## OH-terminated α-cristobalite SiO2(101) with 4.9 single Si-OH groups per nm², band of the bend of OH bonded to Hf and Si (one mode per cell) at the reacting site after the step O-HfCl3* + H2 → O-HfHCl2* + HCl (earlier: HfCl4 binds at O-H and loses Cl as HCl), 1.6 nm² cell
PBEsol results
remark: such values missed their lab check in r2SCAN+rVV10; the product may have lower forms
harmonic wavenumber: 1152 cm-1